Computed values

formula; space group; system; functional; remark; result
FeCoPtNi; Pmmm; +1.6% biaxial strain in the (001) plane; PW91; -; "DOS within ~0.2 eV of EF 0.735 states/eV per atom; average band velocity magnitude at EF 3.304 10⁵ m/s; spin polarization around the Fermi energy -52.40 %; maximum site-projected spin moment 2.950 μ_B; energy relative to the unstrained structure 6.515 meV/atom; average in-plane stress (tensile positive) 4.440 GPa"
orthorhombic TiGeSi; F222; +1% biaxial strain in the (001) plane; DFT (LDA); -; DOS within ~0.2 eV of EF 0.357 states/eV per atom
trigonal titanium(IV) sulfide; P-3m1; +3% biaxial strain in the (0001) plane, other dimensions held; GFN1-xTB (tight binding); doubtful: it relaxed to a cell whose proportions differ from the given one's by over 8%; "DOS within ~0.2 eV of EF 0.436 states/eV per atom; average band velocity magnitude at EF 0.960 10⁵ m/s; energy relative to the unstrained structure 13.31 meV/atom; average in-plane stress (tensile positive) 3.662 GPa"
monoclinic Zr2Ti2NbN5; C2/m; -3% biaxial strain in the (001) plane, other dimensions held; SCAN; -; DOS within ~0.2 eV of EF 0.358 states/eV per atom
Ti2NbPt; Fm-3m; -; DFT-PBEsol; -; "DOS within ~0.2 eV of EF 0.975 states/eV per atom; average band velocity magnitude at EF 2.821 10⁵ m/s; Hill shear modulus 75.07 GPa; E_Hill 198.7 GPa; C11 310.5 GPa; C12 126.3 GPa"
monoclinic Co2InSb; P2_1; -1.5% uniaxial strain along [001]; DFT (LDA); doubtful: the average over energy may be far from the value at the Fermi level itself, and can even change the other way; DOS within ~0.2 eV of EF 0.632 states/eV per atom
orthorhombic IrGe; Pnma; -0.5% biaxial strain in the (001) plane; WC; -; DOS within ~0.2 eV of EF 0.539 states/eV per atom
hexagonal barium vanadium trisulfide; P6_3/mmc; on the lattice of BaHfS3; vdW-DF-cx; -; "DOS within ~0.2 eV of EF 0.474 states/eV per atom; spin polarization around the Fermi energy 85.76 %; maximum site-projected spin moment 1.118 μ_B"